Calculated properties

With r2SCAN meta-GGA, we obtain for RuLa2Ca [Pnma] a formation energy from the elements of -0.20 eV per atom.
Calculations on AuLaGe [P63mc] with r2SCAN meta-GGA yield a density ρ of 9.43 g/cc and a total DOS at the Fermi energy of 0.18 per eV per atom.
With r2SCAN+rVV10, we obtain for ZnMnSbF7 [P1] a maximum local magnetic moment of 4.16 Bohr magnetons, a magnetic polarization J of 0.00 T and a ferromagnetic stabilization energy relative to the lowest competing magnetic order of -1 meV per magnetic atom.
Calculations on CdPt2Ca2 [Immm] with r2SCAN meta-GGA yield a cell volume per atom of 22.3 Å³/atom.
With r2SCAN+U, we obtain for FeCoNiO4 [Imma] a formation energy from the elements of -1.40 eV per atom.
Calculations on RbSrCl3 [Pnma] with DD-r2SCANH with spin-orbit coupling yield an Eg^dir − Eg (DD-r2SCANH) of 0.00 eV.
With r2SCAN meta-GGA, we obtain for CrSi2P2Cl2 [Cm] an energy above the convex hull of competing phases of 43 meV atom⁻¹.
Calculations on TcNb4Si3 [I4/mcm] with r2SCAN meta-GGA yield a formation energy from the elements of -0.68 eV per atom.
Calculations on Lu2TlSCl5 [P-1] with DFT (PBE) yield a density ρ of 4.29 g/cc, an energy above the convex hull of competing phases of -4 meV atom⁻¹ and a cohesive energy of the solid of 4.26 eV per atom.
Calculations on fluorite-type Ga2Pt with DFT (PBE) yield a shear modulus of 21 GPa and an E-modulus of 60 GPa.
Experiment gives CsBF4 (Pnma) a density of 3.305 g/cm³ (barite type). With r2SCAN meta-GGA, we obtain for CsBF4 [Pnma] a density ρ of 3.44 g/cc, an energy above the convex hull of competing phases of -238 meV atom⁻¹ and a cohesive energy of the solid of 4.99 eV per atom.
With HSE06 hybrid DFT, we obtain for MgSr2P2 [Pnma] a theoretical min. direct gap of 1.92 eV.
Calculations on AuLi2Cl3 [R-3m] with r2SCAN meta-GGA yield a formation energy from the elements of -1.47 eV per atom.
Calculations on MnSnF6 [R-3] with DFT (PBE) yield a maximum local magnetic moment of 4.15 Bohr magnetons, a magnetic polarization J of 0.00 T and a ferromagnetic stabilization energy relative to the lowest competing magnetic order of -19 meV per magnetic atom.
With a fit to the RPA's screening (on r2SCAN's bands), we obtain for Zn4Te3S [Pmn21] a range-separation parameter μ of 1.20 Å⁻¹.
With HSE06 hybrid DFT, we obtain for TiLi2N2 [Pmma] a cell volume per atom of 10.5 Å³/atom.
Calculations on Sc7As3 [P63mc] with DFT (PBE) yield a total magnetic moment per atom of 0.08 μ_B/atom.
Calculations on CrLiCs2Br6 [P-3m1] with r2SCAN+rVV10 yield a total magnetic moment per atom of 0.00 μ_B/atom.
With DFT (PBE), we obtain for Ga2Tl7Cl11 [P1] a density ρ of 4.33 g/cc, an energy above the convex hull of competing phases of 3 meV atom⁻¹ and a cohesive energy of the solid of 2.83 eV per atom.
Calculations on NiO2H [Cmc21] with HSE06 hybrid DFT yield a maximum local magnetic moment of 0.87 Bohr magnetons, a magnetic polarization J of 0.00 T and a ferromagnetic stabilization energy relative to the lowest competing magnetic order of -3 meV per magnetic atom.
Experiment gives BaO (Fm-3m) a cohesive energy of 5.15 eV per atom (from formation heats). Experiment gives BaO (halite, Fm-3m) a density of 6.09 g/cm³ (calculated from molar volume). Calculations on NiAs-type BaO [P63/mmc] with r2SCAN meta-GGA yield a density ρ of 6.20 g/cc, an energy above the convex hull of competing phases of 15 meV atom⁻¹ and a cohesive energy of the solid of 5.18 eV per atom.
Calculations on Ag2NiO2 [P-31m] with r2SCAN meta-GGA yield a density ρ of 8.16 g/cc, an energy above the convex hull of competing phases of 2 meV atom⁻¹, a cohesive energy of the solid of 3.86 eV per atom and a total DOS at the Fermi energy of 0.17 per eV per atom.
With DFT (PBE), we obtain for LaBeZrN3 [Cmcm] a density ρ of 6.14 g/cc and a cohesive energy of the solid of 6.37 eV per atom.
Calculations on Zr3N2Se2Br2 [C2/m] with r2SCAN+rVV10 yield a total magnetic moment per atom of 0.00 μ_B/atom.